Ge<sub>3</sub>Si<sub>3</sub>N<sub>8</sub> in C2, No. 5, lattice parameters set to Sn<sub>3</sub>Si<sub>3</sub>N<sub>8</sub> values
functional: r2SCAN meta-GGA
remark: doubtful
hole mass (harmonic mean over directions): 1.460 m_e

YInSTe in R-3m, No. 166
functional: r2SCAN+rVV10
energy of formation: -1.4 eV per atom